{"compound": "cubic NbTi2Zn(1 1 1)", "space_group": "#225", "method": "r²SCAN+rVV10", "electron work function [eV]": 4.0}
{"compound": "Sc4TeS2", "space_group": "Cmcm", "system": "(001) surface", "method": "r²SCAN+rVV10", "electron work function [eV]": 3.4}
{"compound": "orthorhombic B4GdTa(0 4 1)", "space_group": "#55", "method": "r2SCAN", "electron work function [eV]": 3.8}
{"compound": "C40 Si2Ta(10-10)", "space_group": "#181", "method": "r²SCAN+rVV10", "electron work function [eV]": 4.1, "experimental value": "Si2Ta (P6222): work function 4.71 eV (298 K)"}
{"compound": "hexagonal Al3Au2La(21-31)", "space_group": "#191", "method": "r2SCAN", "electron work function [eV]": 4.1}
{"compound": "orthorhombic CoGeSc(1 0 1)", "space_group": "#62", "method": "r2SCAN", "electron work function [eV]": 3.5}
{"compound": "hexagonal Al3RuSc2(21-30)", "space_group": "#194", "method": "r²SCAN+rVV10", "electron work function [eV]": 3.9}
{"compound": "tetragonal BaLaO(1 0 2)", "space_group": "#129", "method": "r²SCAN+rVV10", "electron work function [eV]": 2.5}
{"compound": "θ-CFe3(1 1 1)", "method": "r2SCAN", "electron work function [eV]": 4.2}
{"compound": "cubic MnU(3 1 0)", "space_group": "#227", "method": "r2SCAN", "electron work function [eV]": 3.5}
{"compound": "Mo2Be", "space_group": "I4/mcm", "system": "(103) surface", "method": "r2SCAN", "electron work function [eV]": 4.1}
{"compound": "hexagonal close-packed Tm(10-11)", "method": "r²SCAN+rVV10", "electron work function [eV]": 3.3, "experimental value": "Tm (P63/mmc): work function 3.1 eV (polycrystal)"}
{"compound": "tetragonal Pd8Pu(3 0 1)", "space_group": "#139", "method": "r2SCAN", "electron work function [eV]": 4.6}
{"compound": "hexagonal Lu5Pb3(11-22)", "space_group": "#193", "method": "r2SCAN", "electron work function [eV]": 3.6}
{"compound": "tetragonal CCoEr(1 0 3)", "space_group": "#131", "method": "r2SCAN", "electron work function [eV]": 3.5}
{"compound": "Li2Sm2Si3", "space_group": "Cmcm", "system": "(001) surface", "method": "r2SCAN", "electron work function [eV]": 3.7}
{"compound": "monoclinic NiPt3Si4(1 0 -2)", "space_group": "#11", "system": "spin polarization neglected", "method": "r2SCAN", "electron work function [eV]": 5.0}
{"compound": "tetragonal Cu6ScSi2(1 1 2)", "space_group": "#123", "method": "r2SCAN", "electron work function [eV]": 4.7}
{"compound": "orthorhombic Ge3Ti2(1 3 0)", "space_group": "#64", "method": "r2SCAN", "electron work function [eV]": 4.5}
{"compound": "monoclinic Ag3LiMg(1 1 -3)", "space_group": "#11", "method": "r2SCAN", "electron work function [eV]": 3.9}
{"compound": "Dy4P3", "space_group": "R-3m", "system": "(0001) surface", "method": "r2SCAN", "electron work function [eV]": 4.0}
{"compound": "orthorhombic Ge2Pt(0 0 1)", "space_group": "#58", "method": "r2SCAN", "electron work function [eV]": 4.7}
{"compound": "Ca2Rh3Ge", "space_group": "R-3m", "system": "(20-25) surface", "method": "r2SCAN", "electron work function [eV]": 3.2}
{"compound": "TaMo3", "space_group": "Immm", "system": "(010) surface", "method": "r2SCAN", "electron work function [eV]": 4.6}
{"compound": "Ge5Te6", "space_group": "C2/m", "system": "(110) surface", "method": "r²SCAN+D4", "electron work function [eV]": 4.8}
{"compound": "trigonal AgGa2Sc3(01-13)", "space_group": "#164", "method": "r2SCAN", "electron work function [eV]": 3.8}
{"compound": "tetragonal CdIn5Tm2(1 1 3)", "space_group": "#123", "method": "r2SCAN", "electron work function [eV]": 3.9}
{"compound": "tetragonal CMo2Si2Th(1 0 3)", "space_group": "#123", "method": "r2SCAN", "electron work function [eV]": 3.6}
{"compound": "hexagonal C2SiZr3(10-10)", "space_group": "#194", "method": "r2SCAN", "electron work function [eV]": 3.2}
{"compound": "L12 CoPt3(2 2 1)", "method": "r2SCAN", "electron work function [eV]": 5.1}
{"compound": "L12 NbRu3(2 1 1)", "method": "r2SCAN", "electron work function [eV]": 4.3}
{"compound": "Ni3In", "space_group": "Pm-3m", "system": "(111) surface", "method": "r2SCAN", "electron work function [eV]": 4.6}